Computed values

monoclinic TaS2I2 [C2/m, no. 12] | r2SCAN | crystallographic density Dx 5.38 g cm⁻³ | energy above the lowest-energy combination of other phases 32 meV atom⁻¹ | cohesion energy 3.98 eV per atom
orthorhombic GaMo4Ti2 [Pnma, no. 62], treated as non-magnetic | r2SCAN | crystallographic density Dx 8.40 g cm⁻³ | cohesion energy 5.03 eV per atom | total DOS at the Fermi energy 0.808 per eV per atom
rhombohedral InScAu2O4 [R-3m, no. 166] | r2SCAN+rVV10 | crystallographic density Dx 9.09 g cm⁻³ | cohesion energy 5.06 eV per atom
rhombohedral Au2W2C [R-3m, no. 166] | r2SCAN | crystallographic density Dx 17.92 g cm⁻³ | energy above the lowest-energy combination of other phases 189 meV atom⁻¹ | cohesion energy 5.96 eV per atom | total DOS at the Fermi energy 0.37 per eV per atom